According to r2SCAN+D4, CuGaAlF7 (P-1) has a calculated density of 4.07 g/cm^3 and a signed distance to the hull of all other phases (positive above) of 83 meV/atom.
According to r2SCAN+U, CaCoTi2O6 (R3, no. 146) has a calculated density of 4.42 g/cm^3 and a signed distance to the hull of all other phases (positive above) of 50 meV/atom.
According to r2SCAN+rVV10, Cd11Ge2Te11 (Pmm2) has a calculated density of 5.74 g/cm^3, a signed distance to the hull of all other phases (positive above) of 63 meV/atom and a cohesive energy of 2.51 eV atom⁻¹.
According to r2SCAN+rVV10, NaTlBi2 (P-3m1, no. 164) has a calculated density of 8.07 g/cm^3, a signed distance to the hull of all other phases (positive above) of 115 meV/atom, a cohesive energy of 2.23 eV atom⁻¹ and a total density of states (TDOS) at EF of 0.172 per eV per atom.
At the DFT-r2SCAN level, half-Heusler ZrPdPb shows a calculated density of 10.07 g/cm^3, a signed distance to the hull of all other phases (positive above) of -106 meV/atom and a cohesive energy of 4.84 eV atom⁻¹.
At the r2SCAN+rVV10 level, La3Pd7Au2 (P4/mmm) shows a calculated density of 11.45 g/cm^3, a signed distance to the hull of all other phases (positive above) of 25 meV/atom, a cohesive energy of 5.07 eV atom⁻¹ and a total density of states (TDOS) at EF of 0.11 per eV per atom.
At the r2SCAN+rVV10 level, MgHfN2 (R-3m, no. 166) shows a calculated density of 8.62 g/cm^3, a signed distance to the hull of all other phases (positive above) of 14 meV/atom and a cohesive energy of 6.28 eV atom⁻¹.
At the DFT-r2SCAN level, TlGaAl2S5 (Pna21, no. 33) shows a calculated density of 3.79 g/cm^3, a signed distance to the hull of all other phases (positive above) of 7 meV/atom and a cohesive energy of 4.04 eV atom⁻¹.